DFT results

With DFT-PBEsol, we obtain for BN (P-6m2) (remark: doubtful: it includes the strain energy of another functional's geometry) a ΔE relative to P63/mmc of -1.35 meV atom⁻¹.